Computed values

PET-OMAD-S (machine-learned potential) predicts that Ta2CSi (space group R-3m, No. 166) has a lowest zone-center optical phonon frequency (negative if imaginary) of 108.9 cm^-1.

PBE gives wurtzite InN (space group P63mc) a lowest zone-center optical phonon frequency (negative if imaginary) of 83.81 cm^-1.

PET-MAD-S 1.6 (machine-learned potential) predicts that GeSiO4 (space group Cmmm, No. 65) (+1% [010] uniaxial strain) has a lowest zone-center optical phonon frequency (negative if imaginary) of 198.1 cm^-1.

PET-OMAD-S (machine-learned potential) gives ZrTiGe2 (space group Pmmn, No. 59) a lowest zone-center optical phonon frequency (negative if imaginary) of -53.37 cm^-1.

GFN1-xTB (tight binding) gives GeSi3 (space group P3m1) a lowest zone-center optical phonon frequency (negative if imaginary) of 77.01 cm^-1.

RPBE gives RbPb2PBr2 (space group P-6m2) (-2% biaxial strain in the (0001) plane) a lowest zone-center optical phonon frequency (negative if imaginary) of 34.97 cm^-1.

PBE predicts that MgZn4S5 (space group R3m, No. 160) ((0001) in-plane biaxial strain of +3%) has a lowest zone-center optical phonon frequency (negative if imaginary) of 45.12 cm^-1, a one-third of the trace of the high-frequency dielectric tensor of 5.563 and a long-wavelength refractive index n∞ averaged over polarisation directions of 2.359.

PBEsol predicts that NaSn3 (space group Pm-3m, No. 221) (-2.4% [001] uniaxial strain) has a lowest zone-center optical phonon frequency (negative if imaginary) of 45.66 cm^-1.

MACE-MPA-0 (machine-learned potential) gives CaZrMoO6 (space group P312, No. 149) a lowest zone-center optical phonon frequency (negative if imaginary) of -74.63 cm^-1.

MACE-MPA-0 (machine-learned potential) gives RuB2 (space group Pmmn) a lowest zone-center optical phonon frequency (negative if imaginary) of 148.4 cm^-1.

Stillinger-Weber (force field) predicts that CdHgZnS3 (space group P3m1) has a lowest zone-center optical phonon frequency (negative if imaginary) of 62.81 cm^-1.

r²SCAN gives ScAlO3 (space group Cm) a lowest zone-center optical phonon frequency (negative if imaginary) of 26.20 cm^-1, a one-third of the trace of the high-frequency dielectric tensor of 3.724 and a long-wavelength refractive index n∞ averaged over polarisation directions of 1.930.